DFT results

Mg2Au3Ag4 (C2/m); DFT (r2SCAN); density of states within about 0.4 eV of the Fermi energy: 0.259 states/eV per atom
Bi3Cs4Tl (Pmm2), neutral Tl-on-Bi antisite defect (Tl_Bi) (site 2 of 3), supercell size: 32 atoms; DFT-PBEsol; density of states within about 0.4 eV of the Fermi energy: 0.479 states/eV per atom
Mg3Y3PdCuAl (P3), neutral Mg vacancy, 27-atom cell; HISS; density of states within about 0.4 eV of the Fermi energy: 0.583 states/eV per atom
La8Rh5Ag (I-4), Cu substituting for Rh (site 2 of 2), 1 in 10; DFT (r2SCAN); density of states within about 0.4 eV of the Fermi energy: 0.710 states/eV per atom
BCaNi4 (P6/mmm); hybrid DFT (HSE06); density of states within about 0.4 eV of the Fermi energy: 0.428 states/eV per atom
GeTi2 (P4/nmm), Mn atom occupying a Ti lattice site (Mn_Ti) (5-fold site), 1 out of 16; AM05; density of states within about 0.4 eV of the Fermi energy: 0.912 states/eV per atom; spin polarization near the Fermi level: 1.74 %; cell spin magnetic moment: 3.311 μ_B; maximum spin magnetic moment on a single atom: 2.926 μ_B
Zr4SiC2 (P21/m), neutral Si-on-C antisite, 28-atom cell; DFT (r2SCAN); density of states within about 0.4 eV of the Fermi energy: 0.443 states/eV per atom
C15 Co2Ti (Fd-3m), Re atom occupying a Ti lattice site (Re_Ti), 12.5% Re doping; hybrid DFT (HSE06); density of states within about 0.4 eV of the Fermi energy: 0.420 states/eV per atom; spin polarization near the Fermi level: 6.51 %; cell spin magnetic moment: 20.16 μ_B; maximum spin magnetic moment on a single atom: 1.816 μ_B
GaZnZr4 (I422); DFT (r2SCAN); density of states within about 0.4 eV of the Fermi energy: 0.918 states/eV per atom
Ga3Hf3Ta2 (P-31m); DFT-PBEsol; density of states within about 0.4 eV of the Fermi energy: 0.545 states/eV per atom
AsNb4Ni (P4/mcc), Ti atom occupying a Nb lattice site (Ti_Nb), 1 out of 16; DFT (r2SCAN); density of states within about 0.4 eV of the Fermi energy: 0.826 states/eV per atom
IrPu2 (P31m), Al atom occupying an Ir lattice site (Al_Ir) (site 2 of 2), 1 out of 9; DFT (r2SCAN); density of states within about 0.4 eV of the Fermi energy: 1.921 states/eV per atom; spin polarization near the Fermi level: 67.93 %; cell spin magnetic moment: 100.6 μ_B; maximum spin magnetic moment on a single atom: 5.423 μ_B
Al3PdTa2 (P6_3/mmc), neutral Al-on-Pd antisite defect (Al_Pd), supercell size: 36 atoms; HSEsol; density of states within about 0.4 eV of the Fermi energy: 0.263 states/eV per atom
Cu3Ge2Sr (P6_3/mmc), Ag atom occupying a Cu lattice site (Ag_Cu) (7-fold site), 1 out of 18; BEEF-vdW; density of states within about 0.4 eV of the Fermi energy: 0.392 states/eV per atom
Mo7V2 (P-3m1), neutral N interstitial (N_i), supercell size: 36 atoms; EV93; density of states within about 0.4 eV of the Fermi energy: 0.596 states/eV per atom
Al2Co5Ir (Amm2), neutral vacancy on the Ir sublattice (V_Ir), supercell size: 32 atoms; vdW-DF2; density of states within about 0.4 eV of the Fermi energy: 1.340 states/eV per atom; spin polarization near the Fermi level: -53.22 %; cell spin magnetic moment: 26.11 μ_B; maximum spin magnetic moment on a single atom: 1.429 μ_B
La8GeSe4S3 (R-3m), Br substituting for Se (site 2 of 2), 12.5% Br; DFT (r2SCAN); density of states within about 0.4 eV of the Fermi energy: 0.486 states/eV per atom
Cu7FeIn2Mg2 (Cmm2), close dopant pair; DFT (r2SCAN); density of states within about 0.4 eV of the Fermi energy: 0.446 states/eV per atom; spin polarization near the Fermi level: -13.81 %; cell spin magnetic moment: 5.815 μ_B; maximum spin magnetic moment on a single atom: 2.971 μ_B
AlMoW2 (Ama2); HSE12; density of states within about 0.4 eV of the Fermi energy: 0.297 states/eV per atom
Cl6MoNa (R-3), neutral Na-on-Mo antisite defect (Na_Mo), supercell size: 32 atoms; MS-B86bl; density of states within about 0.4 eV of the Fermi energy: 0.499 states/eV per atom; spin polarization near the Fermi level: -55.95 %; cell spin magnetic moment: 1 μ_B; maximum spin magnetic moment on a single atom: 0.289 μ_B
Al2CuMo (Cmmm), neutral N interstitial (N_i), supercell size: 32 atoms; r²SCAN+rVV10; density of states within about 0.4 eV of the Fermi energy: 0.346 states/eV per atom
HfSbTi (P4/nmm), neutral vacancy on the Ti sublattice (V_Ti), supercell size: 24 atoms; DFT-PBEsol; density of states within about 0.4 eV of the Fermi energy: 0.696 states/eV per atom
AgAu2Mg2Sc2Zn (P-4m2), neutral Mg-on-Au antisite defect (Mg_Au) (site 1 of 2), supercell size: 32 atoms; DFT (r2SCAN); density of states within about 0.4 eV of the Fermi energy: 0.489 states/eV per atom
Ag5Al7 (Pm), neutral C interstitial, 24-atom cell; HISS; density of states within about 0.4 eV of the Fermi energy: 0.234 states/eV per atom
AgCo2Cu (Cm); DFT-PBEsol; density of states within about 0.4 eV of the Fermi energy: 0.697 states/eV per atom; spin polarization near the Fermi level: -54.17 %; maximum spin magnetic moment on a single atom: 1.697 μ_B
Nb2Ru7Ta2Ti3 (Pm), neutral vacancy on the Ru sublattice (V_Ru) (site 2 of 7), supercell size: 28 atoms; hybrid DFT (HSE06); density of states within about 0.4 eV of the Fermi energy: 0.401 states/eV per atom
AlCo4Nb (F-43m), Zn atom occupying an Al lattice site (Zn_Al), 1 out of 4; HSE12s; density of states within about 0.4 eV of the Fermi energy: 0.240 states/eV per atom; spin polarization near the Fermi level: 13.95 %; cell spin magnetic moment: 23.32 μ_B; maximum spin magnetic moment on a single atom: 2.241 μ_B
MnFe2Si (Fm-3m), Zn substituting for Mn, 12.5% Zn; DFT-PBEsol; density of states within about 0.4 eV of the Fermi energy: 0.743 states/eV per atom; spin polarization near the Fermi level: 73.92 %; cell spin magnetic moment: 19 μ_B; maximum spin magnetic moment on a single atom: 2.503 μ_B
MoTi5 (Cmmm); hybrid DFT (HSE06); density of states within about 0.4 eV of the Fermi energy: 0.797 states/eV per atom
Ca6FO5 (C2/m); DFT-PBEsol; density of states within about 0.4 eV of the Fermi energy: 0.191 states/eV per atom
Mg2Au9Ag (P4/mmm), Pb substituting for Mg, 1 in 4; r²SCAN+rVV10; density of states within about 0.4 eV of the Fermi energy: 0.295 states/eV per atom
L12 NbRu3 (Pm-3m), Cr substituting for Ru, 1 in 24; MS-PBEl; density of states within about 0.4 eV of the Fermi energy: 1.051 states/eV per atom; spin polarization near the Fermi level: 0.35 %; maximum spin magnetic moment on a single atom: 2.431 μ_B